RbBa2NpO5 (No. 71) by r2SCAN+U → E_above_hull 14 meV atom⁻¹, calculated density 6.30 g/cm3